First-principles data

When Ba3CuRu2O9 in C2/m is calculated with r²SCAN, the magnetic transition temperature (MFA) is 391 K.
When KLiCuF<sub>6</sub> (potassium lithium copper fluoride) in No. 12 is calculated with r²SCAN, the ΔE to next VB (same spin) is 0.00 eV.
We ran r2SCAN+rVV10 on a neutral Mg vacancy in MgHg2Cd2Se5 in I-4m2 (Mg-rich) (remark: ends as Cd on Mg's site, 4.2 Å from a vacancy of Cd) and found that its formation energy is 4.7 eV.
When the Mn-Ni-Pd compound MnNiPd<sub>6</sub> in No. 123 is calculated with r²SCAN, the electron spin polarisation at ε<sub>F</sub> is -52 %.
When free holes in MgC<sub>2</sub> (magnesium acetylide) in No. 136 is calculated with HSE06+SOC, the Seebeck coefficient S at T = 600 K and doping concentration 1e+18 cm⁻³ is 824 uV/K, the Seebeck coefficient S at T = 600 K and doping concentration 1e+19 cm⁻³ is 626 uV/K, the Seebeck coefficient S at T = 600 K and doping concentration 1e+20 cm⁻³ is 428 uV/K and the Seebeck coefficient S at T = 600 K and doping concentration 1e+21 cm⁻³ is 235 uV/K.
When Ga<sub>2</sub>TiO<sub>5</sub> (gallium titanium oxide) in No. 15 (absolute temperature 300 K) is calculated with r²SCAN, the 50% thermal conductivity accumulation frequency is 88 cm^-1 and the 90% thermal conductivity accumulation frequency is 321 cm^-1.
When KLuP<sub>2</sub>O<sub>7</sub> (potassium lutetium diphosphate) in No. 14 (absolute temperature 300 K) is calculated with r²SCAN, the lattice thermal conductivity κ<sub>L</sub> in the a direction is 0.81 W/m-K.
When GaN/In0.125Al0.6875Ga0.1875N on ZnO(10−10) is calculated with HSE06+SOC (remark: the electron barrier from the first layer into the second missed its lab check), the computed bandgap of In<sub>0.125</sub>Al<sub>0.6875</sub>Ga<sub>0.1875</sub>N is 3.706 eV.
When Ir2ZnSn in I4/mmm is calculated with r²SCAN, the main component V<sub>zz</sub> of the EFG tensor at Ir is 15.5 ×10²¹ V/m², the EFG asymmetry parameter η at the Ir site is 0.00, the absolute value of eQV_zz/h at the iridium nucleus is 305 MHz and the highest-frequency Ir NQR line is 152 MHz.
When NaHgCl<sub>3</sub> (sodium trichloromercurate) in No. 62 is calculated with r2SCAN+rVV10, the main component V<sub>zz</sub> of the EFG tensor at Hg is -41.5 ×10²¹ V/m² and the EFG asymmetry parameter η at the Hg site is 0.08.
When electrons in beta-K2Te2 in P63/mmc is calculated with HSE06+SOC, the Seebeck coefficient S at T = 900 K and doping concentration 1e+21 cm⁻³ is -84 uV/K.
We ran r²SCAN on the Y-Ag-Al compound Y<sub>3</sub>AgAl in No. 63 and found that its main component V<sub>zz</sub> of the EFG tensor at Ag is -1.16 ×10²¹ V/m², its EFG asymmetry parameter η at the Ag site is 0.43, its main component V<sub>zz</sub> of the EFG tensor at Al is -0.08 ×10²¹ V/m², its EFG asymmetry parameter η at the Al site is 0.13, its absolute value of eQV_zz/h at the aluminum nucleus is 0.300 MHz and its highest-frequency Al NQR line is 0.090 MHz.
We ran r2SCAN+SOC on the Zr-Mn-Al compound Zr<sub>2</sub>MnAl<sub>3</sub> in No. 194 and found that its m<sub>orb</sub>(Zr) for M ∥ [120] is -0.008 Bohr magnetons, its m<sub>orb</sub>(Mn) for M ∥ [120] is 0.012 Bohr magnetons, its orbital contribution to the Zr magnetic moment with spins oriented along the a axis is -0.010 Bohr magnetons and its orbital contribution to the Mn magnetic moment with spins oriented along the a axis is 0.010 Bohr magnetons.
We ran r²SCAN on ScCoRhIn in F-43m and found that its T<sub>N</sub> is 85 K and its fastest spin-wave speed is 65 km/s.
When Co on Hf's site in Hf3N4 in C2/m (site 4i at 0.23 0 0.73, in the growth that favours it most) is calculated with r2SCAN with HSE06 band edges (remark: further charges may be stable), the defect formation energy at the valence band maximum (q = +3) is 2.18 eV.
When a disordered solid solution of (Ni<sub>0.125</sub>Mg<sub>0.875</sub>)<sub>2</sub>V<sub>2</sub>O<sub>7</sub> in No. 14 is calculated with r2SCAN+U, the net spin magnetic moment per atom is 0.00 μ_B/atom.
We ran HSE06+SOC on free holes in Ti-Fe-Co-Ga compound TiFeCoGa in No. 216 and found that its Seebeck coefficient S at T = 300 K and doping concentration 1e+18 cm⁻³ is 472 uV/K, its Seebeck coefficient S at T = 300 K and doping concentration 1e+19 cm⁻³ is 284 uV/K, its Seebeck coefficient S at T = 300 K and doping concentration 1e+20 cm⁻³ is 127 uV/K and its Seebeck coefficient S at T = 300 K and doping concentration 1e+21 cm⁻³ is 35 uV/K.
When CuSeO<sub>4</sub>·H<sub>2</sub>O in No. 2 (absolute temperature 300 K) is calculated with r²SCAN, the mode-heat-capacity-weighted average anharmonic linewidth as a percentage of frequency is 3.0.
We ran r²SCAN on the 193Ir Mössbauer spectrum of TiIrZn2 in Pmmn and found that its QS(Ir) is -0.85 mm/s, its main component V<sub>zz</sub> of the EFG tensor at Ir is -5.21 ×10²¹ V/m² and its EFG asymmetry parameter η at the Ir site is 0.61.
When N on Se's site in CuGa2AsSe2 in I-4m2 is calculated with DD-RSH-CAM, the (0/-) CTL above the VBM is 0.63 eV and the (0/-) CTL below the CBM is 0.56 eV.
We ran r2SCAN with HSE06 band edges on a vanadium-on-magnesium substitution in Ca<sub>3</sub>MgO<sub>4</sub> (calcium magnesium oxide) in No. 65 (under the most favorable growth conditions for the defect) (remark: Its formation energy is below zero at every Fermi level, so either the crystal takes up this defect in bulk, or a competing phase that would limit it isn't listed) and found that its defect formation energy at the valence band maximum (q = +3) is -7.17 eV, its defect formation energy at the valence band maximum (q = +2) is -5.74 eV, its defect formation energy at the valence band maximum (q = +1) is -3.46 eV and its defect formation energy at the valence band maximum (q = 0) is -0.25 eV.
We ran r²SCAN on junitoite (CaZn<sub>2</sub>Si<sub>2</sub>O<sub>7</sub>·H<sub>2</sub>O) (absolute temperature 300 K) and found that its percent 4-phonon contribution to τ⁻¹ of heat-carrying phonons is 5 and its wave-like tunneling share of κ<sub>L</sub> in percent is 8.
When C26H30Co2N16O6 in P-1 is calculated with r2SCAN+rVV10, the average QTAIM charge of Co is 1.39 e, the average QTAIM charge of C is 0.39 e, the average QTAIM charge of O is -1.25 e, the average QTAIM charge of N is -0.51 e and the average QTAIM charge of H is 0.09 e.
We ran r2SCAN+rVV10 and r2SCAN on chalcopyrite silver gallium selenide in No. 122 and found that its hole polaron effective mass is 0.40 m₀.